Computed values

compound & symmetry & case & theory & strain perpendicular to the (0001) plane [%] \\
\hline
NaAuC$_{2}$N$_{2}$ & R-3 & +0.5% biaxial strain in the (0001) plane & r2SCAN & -0.260 \\
TiAsCl & P3m1 & +2% biaxial strain in the (0001) plane & PBE+D3(BJ) & -0.893 \\
NbWS$_{3}$Se & P3m1 & +2.4% biaxial strain in the (0001) plane & PBE+D3(BJ) & -0.732 \\
ordered Cd$_{0.125}$Zn$_{0.875}$Te & R3m & +1% biaxial strain in the (0001) plane & PBE & -0.580 \\
Li$_{2}$Sn$_{2}$C$_{3}$ & R3m & +1.6% biaxial strain in the (0001) plane & PBEsol & -0.785 \\
ordered Mg$_{0.5}$Cd$_{0.5}$SnO$_{3}$ & R3 & -1% biaxial strain in the (0001) plane & PBEsol & 0.923 \\
ordered In$_{0.75}$Ga$_{0.25}$N & P3m1 & -0.5% biaxial strain in the (0001) plane & PBEsol & 0.346 \\
pyrophanite (MnTiO3) & R-3 & -4.5% biaxial strain in the (0001) plane & PBEsol & 4.218 \\
ordered NaCl$_{0.8}$Br$_{0.2}$ & R-3m & -1.2% biaxial strain in the (0001) plane & PBEsol & 1.056 \\
MoVS$_{2}$Se$_{2}$ & P-6m2 & -0.75% biaxial strain in the (0001) plane & PBE+D3(BJ) & 0.368 \\
ordered Sc$_{0.8}$Al$_{0.2}$N & R-3m & +1% biaxial strain in the (0001) plane & PBE & -0.393 \\
Cs2Tl2I3Cl3 & R3m & (0001)-plane biaxial strain: +1% & PBEsol & -1.243 \\
Bi2Te3 & R-3m & -2.25% biaxial strain in the (0001) plane & PBE+D3(BJ) & 2.575 \\
Mo3ReS8 & P-6m2 & -1.2% biaxial strain in the (0001) plane & r²SCAN+D3(BJ) & 0.619 \\
ScBi$_{2}$FeO$_{6}$ & R3 & +1% biaxial strain in the (0001) plane & PBEsol & -0.847 \\
GaAl$_{5}$PAs$_{5}$ & P3m1 & -0.75% biaxial strain in the (0001) plane & PBE & 0.550 \\
CoZnO$_{2}$ & P3m1 & -1.2% biaxial strain in the (0001) plane & PBEsol & 1.217 \\
ordered W$_{0.5}$Mo$_{0.5}$SSe & P-6m2 & -1.5% biaxial strain in the (0001) plane & PBE+D3(BJ) & 0.541 \\
Ti$_{3}$Nb$_{3}$Al$_{2}$C$_{4}$ & P3m1 & +1.5% biaxial strain in the (0001) plane & PBEsol & -1.072 \\
Li$_{2}$TaSbO$_{6}$ & R3 & -1% biaxial strain in the (0001) plane & LDA & 0.699 \\
ScInO$_{3}$ & R3c & -2.4% biaxial strain in the (0001) plane & PBEsol & 2.575 \\
MoSeTe & P63mc & +1% biaxial strain in the (0001) plane & rev-vdW-DF2 & -0.447 \\
GeTiO$_{4}$ & P312 & +1% biaxial strain in the (0001) plane & r2SCAN & -0.304 \\
θ-tantalum(III) nitride & - & -0.5% biaxial strain in the (0001) plane & PBEsol & 0.188 \\
2H-ScCuO$_{2}$ & - & -0.8% biaxial strain in the (0001) plane & PBE & 0.429 \\
ordered Mo$_{0.5}$W$_{0.5}$N & P-6m2 & -1% biaxial strain in the (0001) plane & PBEsol & 0.686 \\
InGaO3 & R-3 & +0.5% biaxial strain in the (0001) plane & r2SCAN & -0.436 \\
ordered Ge$_{0.25}$Si$_{0.75}$ & R3m & -0.75% biaxial strain in the (0001) plane & PBEsol & 0.326 \\
NiAl$_{7}$ & P-6m2 & +2.25% biaxial strain in the (0001) plane & PBEsol & -1.322 \\
ordered MoS$_{0.5}$Se$_{1.5}$ & P-6m2 & +0.75% biaxial strain in the (0001) plane & PBE+D3(BJ) & -0.293 \\
ordered Ba$_{0.5}$Ca$_{0.5}$Sb$_{2}$O$_{6}$ & P-31m & -0.8% biaxial strain in the (0001) plane & PBEsol & 0.800 \\
InAlSb2 & R3m & +0.75% biaxial strain in the (0001) plane & PBEsol & -0.441 \\